Computed values

According to DFT (r2SCAN), SV in No. 194 has a net moment of 0.00 μB per atom. According to r²SCAN+rVV10, MgMn5O8 in No. 119 (remark: the magnetic order is undecided) has a net moment of 0.36 μB per atom. According to DFT (r2SCAN), Ge6Ni6Tm in No. 71 (remark: 4f moments left out) has a net moment of 0.00 μB per atom. According to DFT (r2SCAN), Pd8CuSb2 in Immm has a net moment of 0.00 μB per atom. At the DFT (r2SCAN) level, Ca2F8LaNa in No. 139 shows a net moment of 0.00 μB per atom. At the DFT (r2SCAN) level, Ca2PbPd2 in No. 43 shows a net moment of 0.00 μB per atom. According to r²SCAN+rVV10, C12A7 electride (Al7Ca6O16) has a net moment of 0.00 μB per atom. According to r²SCAN+rVV10, SbSn3Y2 in No. 38 has a net moment of 0.00 μB per atom. At the DFT (r2SCAN) level, CsAu2In2 in I4/mmm shows a net moment of 0.00 μB per atom. At the DFT (PBEsol) level, Tb2GeSi in Amm2 (remark: 4f moments left out) shows a net moment of 0.00 μB per atom. At the DFT (r2SCAN) level, Sn4TcTi in No. 140 shows a net moment of 0.00 μB per atom. According to DFT (r2SCAN), Ni2O4Zn in No. 141 (remark: the magnetic order is undecided) has a net moment of 0.29 μB per atom.